Co in Fm-3m, no. 225 by GGA-PBE => a-axis lattice constant 3.525 Å, mass per unit volume 8.940 g/cm3, mean nearest-neighbour distance 2.492 Å; vs experiment: a = 3.545 Å (α, fcc, above 422 C), density 8.8 g/cm³ (fcc, 298 K)
NbPt3S6Se2 in P2/m, no. 10, under biaxial strain of -3% in the (100) plane by PBE+D3(BJ) => a-axis lattice constant 5.371 Å, b 3.460 Å, c-axis lattice parameter 11.82 Å, mass per unit volume 7.773 g/cm3, mean nearest-neighbour distance 2.419 Å, distance from niobium to the closest atom in its first coordination shell 2.448 Å
Pd3Sn in P-6m2, no. 187, under biaxial strain of +2.4% in the (0001) plane by LDA => a-axis lattice constant 3.076 Å, c-axis lattice parameter 8.076 Å, mass per unit volume 10.99 g/cm3, mean nearest-neighbour distance 2.672 Å, distance from palladium to the closest atom in its first coordination shell 2.654 Å, longest Pd bond length in the first coordination shell 3.076 Å
CrFeCoCu in F-43m, no. 216 by GGA-PBEsol => a-axis lattice constant 5.680 Å